Simulation summary

chalcopyrite CuAlSe₂(110) slab (I4̄2d, tetragonal), 7.9 Å film | LDA | valence band maximum below the vacuum level 5.59 eV
PdAg₃(100) slab (I4/mmm, tetragonal), 10.3 Å film | r²SCAN | surface energy per unit area 1.18 J/m²
ordered Cs₀.₅Rb₀.₅CdBr₃ (Fm3̄m, cubic) | r²SCAN | mass per unit volume 4.536 g/cm3 | average distance from each atom to its closest neighbor 2.993 angstrom | lattice constant a 11.05 angstrom | average distance from Cs to its 12 nearest neighbors 3.909 angstrom | average distance from Rb to its 12 nearest neighbors 3.909 angstrom
Th₄O₄Se₃S (I4mm, tetragonal) | r²SCAN | E_form -3.26 eV per atom
Bi₃Sb₃Se₂STe₆, two-dimensional (2D) nanosheet | LDA (remark: doubtful: the cell and its end members may not have kept one structure) | mixing enthalpy ΔH_mix with respect to BiSbSeTe₂ and BiSbSTe₂ in the same 2D structure -0.065 meV/atom
Sn3TeSe5, sheet | r²SCAN (remark: doubtful) | valence band maximum below the vacuum level 6.02 eV
B2 PdCu(110) slab (Pm3̄m, cubic), 10.7 Å film | r²SCAN (remark: doubtful: it includes the strain energy of another functional's geometry) | surface energy per unit area 1.61 J/m²
GaAl₂Sb₃(112̄0) slab (P3m1, trigonal), 4.3 Å film | WC (remark: doubtful: it includes the strain energy of another functional's geometry) | surface energy per unit area 0.54 J/m²
Al2PAs (R3m) | revTPSS | effective mass of electrons 0.31 mₑ
HfSe₂, two-dimensional (2D) nanosheet | GGA-PBEsol | electron affinity (EA) 5.03 eV
CaBr₂, two-dimensional (2D) nanosheet | PBE+D3(BJ) | electron affinity (EA) 2.80 eV
C54 TiSi₂(100) slab, 7.2 Å film | r²SCAN | electron work function 3.90 eV; vs expt.: TiSi2 (Fddd): work function 3.95 eV
CoTi (Pm3̄m, cubic) | RPBE (remark: doubtful) | electron spin polarization in an energy window around EF 31.82 % | highest spin moment of any atom 0.819 μ_B
CdSbS₂Br(010) slab (C2/m, monoclinic), 7.8 Å film | GGA-PBE (remark: doubtful: it includes the strain energy of another functional's geometry) | surface energy per unit area 0.15 J/m²
Rb₂Sn₂O₃ (R3̄m, rhombohedral) | GGA-PBE | calculated band gap 1.23 eV
β-Li₃PO₄, neutral vacancy on the P sublattice, 32-atom cell, from the pure elements | revPBE+D3(BJ) (remark: doubtful: it includes the strain energy of another functional's geometry) | E_f 16.47 eV